Simulation summary

Crystal, Symmetry, Case, Theory, Remark, Result
Ni3PdGe4, Pm, strained +4.5% in shear between [001] and [010], PBEsol, -, density of electronic states g(E) within roughly 0.2 eV on either side of the Fermi level 0.327 states/eV per atom; strain energy per atom 6.332 meV per atom; σ_shear 3.184 GPa
Tl2In2IClBr2, P4mm, -, PW91, -, electron effective mass 0.20 m₀
Ag3Cu3Sn2, Pm, "+2% strain along [001], no Poisson relaxation", PBEsol, -, calculated band-gap energy 0.00 eV
HfV2MoN4, P2/m, -, PBE, -, min. V–1NN distance 2.137 Å; longest V–neighbour distance in the first coordination sphere 2.202 Å
Zr3Si5C8, P3m1, +2% uniaxial strain parallel to [0001], r2SCAN, -, hole eff. mass (directional harmonic avg.) 0.390 m₀
LaLuSe3, P2_1/m, -, PBE, doubtful, lattice constant a 6.809 Å; lattice angle β of the conventional cell 95.95 deg
CaHg2Sb2, I4/mmm, at 8 GPa, PBE, -, density of electronic states g(E) within roughly 0.2 eV on either side of the Fermi level 0.428 states/eV per atom
SrPbPBr, -, atomically thin sheet, PBE+D3, doubtful, E_vac − E_CBM 4.77 eV
NiCo2As2Cl2, Cm, +0.75% shear strain between [010] and [001], PBE, -, density of electronic states g(E) within roughly 0.4 eV on either side of the Fermi level 0.680 states/eV per atom; strain energy per atom 0.094 meV per atom; σ_shear 0.214 GPa
rock-salt LiCl, Fm-3m, at 4.5 GPa, LDA, -, hole eff. mass (directional harmonic avg.) 1.092 m₀
Ti4AgCu3, Amm2, -, PET-MAD-S 1.6 (machine-learned potential), -, compression modulus 124 GPa
Cu3GeO4, Cm, -, SevenNet-0 (machine-learned potential), doubtful: it includes the strain energy of another functional's geometry, formation energy from the elements -0.61 eV atom⁻¹